Computed values

formula  symmetry  system  method  remark  apparent carrier concentration from the magnitude of the mean Hall coefficient at 295 K [×10²² cm⁻³]  Hall mobility per nanometre of carrier mean free path (T = 295 K) [cm² V⁻¹ s⁻¹]
hexagonal Rh5B4  P6_3/mmc, hexagonal  r2SCAN structure  LAK + Boltzmann transport with a constant mean free path  the same calculation in r2SCAN missed its lab check  2.19  1.81
tetragonal YRh2Ge2  I4/mmm, tetragonal  r2SCAN structure  r2SCAN + Boltzmann transport with a constant mean free path  this method missed its lab check  2.49  1.54
cubic La3TlC  Pm-3m, cubic  r2SCAN structure  PBEsol + Boltzmann transport with a constant mean free path  the same calculation in r2SCAN missed its lab check  1.26  2.00
cubic Ti2C  -  r2SCAN structure  PBEsol + Boltzmann transport with a constant mean free path  the same calculation in r2SCAN missed its lab check  1.73  1.60
La3GaBr3  Pm-3m  r2SCAN structure  LAK + Boltzmann transport with a constant mean free path  the same calculation in r2SCAN missed its lab check; without dispersion, so weakly bound layers or chains may lie too far apart  0.556  2.38
Ni5Al3  Cmmm  r2SCAN structure, axes c < a < b  HSE06 + Boltzmann transport with a constant mean free path  the same calculation in r2SCAN missed its lab check  2.60  1.87
hexagonal Ti2GaN  P6_3/mmc, hexagonal  r2SCAN structure  r2SCAN + Boltzmann transport with a constant mean free path  this method missed its lab check  2.04  2.00
orthorhombic LaPdO3  Pnma, orthorhombic  r2SCAN structure, axes c < a < b  HSE06 + Boltzmann transport with a constant mean free path  the same calculation in r2SCAN missed its lab check; the mean Hall coefficient's sign depends on the scattering that is assumed; so anisotropic that a polycrystal's value can lie far from the mean  3.42  0.946
ZrTiTe4  P2/m  r2SCAN structure, axes b < c < a  r2SCAN + Boltzmann transport with a constant mean free path  this method missed its lab check; without dispersion, so weakly bound layers or chains may lie too far apart; so anisotropic that a polycrystal's value can lie far from the mean  0.174  6.10
hexagonal MgNi6Ge6  P6/mmm, hexagonal  r2SCAN structure  PBEsol + Boltzmann transport with a constant mean free path  the same calculation in r2SCAN missed its lab check; so anisotropic that a polycrystal's value can lie far from the mean  2.18  2.26
trigonal MoNiP8  P-31c, trigonal  r2SCAN structure  HSE06 + Boltzmann transport with a constant mean free path  the same calculation in r2SCAN missed its lab check; its Fermi surface is small, so slight doping could change this greatly; this method found a gap on its coarse mesh, which may be false; the mean Hall coefficient's sign depends on the scattering that is assumed  0.0932  3.13
tetragonal BaCu2As2  I4/mmm, tetragonal  r2SCAN structure  r2SCAN with spin–orbit coupling + Boltzmann transport with a constant mean free path  the same calculation in r2SCAN missed its lab check  6.01  0.678
orthorhombic LaNi2AsN  Cmcm, orthorhombic  r2SCAN structure, axes a < c < b  HSE06 + Boltzmann transport with a constant mean free path  the same calculation in r2SCAN missed its lab check  2.03  1.90
cubic YPb3  Pm-3m, cubic  r2SCAN structure  r2SCAN with spin–orbit coupling + Boltzmann transport with a constant mean free path  the same calculation in r2SCAN missed its lab check  0.785  6.00
γ-SrRh2As2  -  r2SCAN structure  HSE06 + Boltzmann transport with a constant mean free path  the same calculation in r2SCAN missed its lab check; the mean Hall coefficient's sign depends on the scattering that is assumed  7.96  0.470
LiRhAl2  Fm-3m  r2SCAN structure  r2SCAN + Boltzmann transport with a constant mean free path  this method missed its lab check  10.6  0.703
Cu3SbS4  Pmn21  r2SCAN structure, axes c < b < a  r2SCAN + Boltzmann transport with a constant mean free path  this method missed its lab check; its Fermi surface is small, so slight doping could change this greatly; it has a gap, or nearly one, in some functional, so may be no metal  0.00615  6.92
orthorhombic LaMg2Ni  Cmcm, orthorhombic  r2SCAN structure, axes a < c < b  r2SCAN + Boltzmann transport with a constant mean free path  this method missed its lab check; so anisotropic that a polycrystal's value can lie far from the mean  2.56  1.24
rhombohedral BaPb3  R-3m, rhombohedral  r2SCAN structure  HSE06 + Boltzmann transport with a constant mean free path  the same calculation in r2SCAN missed its lab check; so anisotropic that a polycrystal's value can lie far from the mean  1.23  2.35
Nb5Cu4Si4  I4/m  r2SCAN structure  PBEsol + Boltzmann transport with a constant mean free path  the same calculation in r2SCAN missed its lab check  3.02  0.748
monoclinic CoSb2  P21/c  r2SCAN structure, axes b < a < c  HSE06 + Boltzmann transport with a constant mean free path  the same calculation in r2SCAN missed its lab check  0.266  2.62
hexagonal HfI3  P6_3/mcm, hexagonal  r2SCAN structure  PBEsol + Boltzmann transport with a constant mean free path  the same calculation in r2SCAN missed its lab check; without dispersion, so weakly bound layers or chains may lie too far apart; so anisotropic that a polycrystal's value can lie far from the mean  0.183  6.40
hexagonal close-packed Zn  -  r2SCAN structure  PBEsol + Boltzmann transport with a constant mean free path  the same calculation in r2SCAN missed its lab check  4.24  1.60
cubic Pt2ZrIn  Fm-3m, cubic  r2SCAN structure  LAK + Boltzmann transport with a constant mean free path  the same calculation in r2SCAN missed its lab check; the lattice has imaginary phonons at 295 K in one or more functionals  96.7  0.0649